Calculated properties

DFT-LDA predicts that Pt7Al in Fm-3m (+3% uniaxial strain along [111], other dimensions held) (remark: doubtful: the average over energy may be far from the value at the Fermi level itself, and can even change the other way) has a density of electronic states g(E) within roughly 0.2 eV on either side of the Fermi level of 1.135 states/eV per atom.
DFT (r2SCAN) gives SnGaRu<sub>4</sub>Sc<sub>2</sub> in P4/mmm a density of electronic states g(E) within roughly 0.2 eV on either side of the Fermi level of 1.035 states/eV per atom.
hybrid DFT (HSE06) predicts that AgScCa<sub>2</sub>S<sub>4</sub> in P2/m (uniaxial [100] strain of +1.2%) has a longest Ca bond length in the first coordination shell of 2.936 Å and a mean transverse strain ε<sub>trans</sub> of -0.322 %.
DFT (PBEsol) predicts that Pt<sub>3</sub>Co<sub>3</sub>ReMn<sub>2</sub>V<sub>3</sub> in P-1 (under biaxial strain of +0.75% in the (100) plane) (remark: doubtful) has a unit-cell edge length a of 5.151 Å, a lattice parameter b of 5.264 Å, a c-axis lattice parameter of 6.420 Å, a crystallographic density D<sub>x</sub> of 13.30 g/cm3, an avg. NN distance r<sub>NN</sub> of 2.567 Å and a d<sub>min</sub>(Co–first shell) of 2.556 Å.
hybrid DFT (HSE06) gives Hf3Ru4N7 in C2/m a formation enthalpy of -0.60 eV/atom.
DFT (PBEsol) predicts that V<sub>2</sub>U in Fd-3m has a cell volume per atom of 15.5 Å³/atom.
PBEsol+DMFT predicts that In<sub>3</sub>NiMn<sub>2</sub> in P4/mmm has a largest paramagnetic-state d-shell local moment at long times of 3.211 Bohr magnetons and a largest instantaneous d-shell magnetic moment of 3.419 Bohr magnetons.
MS-B86bl gives Ru<sub>3</sub>V in Pm-3m a formation enthalpy of -0.10 eV/atom.